NaDySe2 (R-3m): theory against experiment

### Lattice constant c
| source | value | notes |
|---|---|---|
| DFT-PBEsol | 20.66 Å | calculated |
| expt. | 20.83 Å | α-NaFeO2 type, hexagonal axes |

### Lattice constant a
| source | value | notes |
|---|---|---|
| DFT-PBEsol | 4.087 Å | calculated |
| expt. | 4.124 Å | NaFeO2 type |